Calculated properties

We ran GGA-PBEsol on polar orthorhombic (Pca21) ZrO2 with Sr on 3.12% of the cation sites and Ta on 6.25% of the cation sites (stress-free, one quasi-random Zr29Ta2SrO64 cell, uniform polarization reversal through the tetragonal structure) (remark: the same calculation in r2SCAN+rVV10 missed its lab check; real films switch at far lower fields) and found that its Ec,int from the path's maximum slope, forward direction is 11.5 MV/cm and its intrinsic Ec from the steepest slope of the path (backward) is 10.8 MV/cm. We ran HSE06 on r2SCAN+rVV10 geometries on the antipolar Pbca phase of ZrO2 with Er substituted on 6.25% of the cation sites and 1.56% of the O sites vacant for charge compensation (-2% biaxial strain relative to the polar phase's (001) plane, lowest-energy orientation for this phase, one Zr30Er2O63 SQS cell) (remark: not checked against measurements; 4f levels left out) and found that its E_HOMO − E_HOMO(polar Pca2_1 film), anion-aligned is -0.16 eV and its conduction band minimum relative to that of the polar Pca21 film (aligned at the anions) is -0.06 eV. When the band of the antisymmetric deformation of CH3 bonded to Ga (mixed with the antisymmetric deformation of CH3 bonded to Ir; 4 modes per cell) at the reacting site after the step GaMe3 → GaMe2* + Me* on clean Ir(111) surface (computational cell 1.0 nm² in area) is calculated with rev-vdW-DF2 (remark: such values missed their lab check in r2SCAN+rVV10; the product may have lower forms), the harmonic band position averaged over modes with intensities as weights is 1378 cm⁻¹. When a Zn atom (bonded to 4 O at 1.90 to 2.13 Å) in a-GaZnO (Ga:Zn = 1:2) (melt-quench model no. 7, without defects) is calculated with r2SCAN with semicore states (remark: such values missed their lab check; a learned potential made the glass), the ⁶⁷Zn quadrupolar coupling constant C_Q is 26.6 MHz. When an N atom (bonded to 2 C and Si) of intact adsorbed SiMe(NMe2)3 on clean Cu(111) surface (surface coverage 1.14 nm⁻²) is calculated with PBEsol ΔSCF on r2SCAN+rVV10 geometries (remark: its lab check passed, but had no case like this; the hole is probably overscreened in this small cell; a charge-transfer final state, so the main line may lie higher), the N 1s core-level binding energy (CLBE, Fermi-level reference, aligned to one measured peak) is 399.91 eV. We ran r2SCAN+rVV10 on the reaction F* + H* → HF(g) (recombinative desorption) at facing atoms of two dimer rows (Ge-F and Ge-H) on otherwise H-covered Ge(001)-2×1 (2.56 nm² cell) and found that its TS distance between the F and H atoms that become bonded is 1.22 Å, its d(Ge–H) at the TS (bond cleaved) is 1.86 Å, its d(Ge–F) at the TS (bond cleaved) is 2.16 Å and its lower bound on ν‡ (imaginary mode, absolute value) is 1086 cm⁻¹. We ran r²SCAN on bismuth incorporated on the gallium sublattice (Bi_Ga) in beta-gallia (C2/m) (Ga site with 6 O ligands, mean bond length 2.00 Å, net spin moment 0 μB when the charge is +2 and 1 μB when it is +1) (remark: such values missed their lab check) and found that its Franck–Condon energy EFC in final charge state +2, from the ground-state geometry of initial charge state +1 is 1.03 eV, its Huang–Rhys factor in charge state +2, starting from the geometry of charge state +1 is 22, its effective mode energy in charge state +2, one-dimensional +2/+1 configuration coordinate is 40 meV, its Franck–Condon energy EFC in final charge state +1, from the ground-state geometry of initial charge state +2 is 1.10 eV, its Huang–Rhys factor in charge state +1, starting from the geometry of charge state +2 is 25 and its effective mode energy in charge state +1, one-dimensional +2/+1 configuration coordinate is 38 meV. We ran HSE06 on interstitial B near the interface of amorphous SiO2 on amorphous InGaZnO4 (0.6 Å into the amorphous SiO2 from interface 2, bonded to 3 O at charge +3, bonded to 3 O at charge +1) (remark: one site in one model; the defect moves or rebonds away from this site) and found that its total spin magnetization in charge state +3 is 0.00 μ_B, its B–O bond length, the shortest bond of the B atom, in charge state +3 is 1.336 Å and its net atomic charge on the B atom from IAO population analysis, charge state +3 is 0.68 e.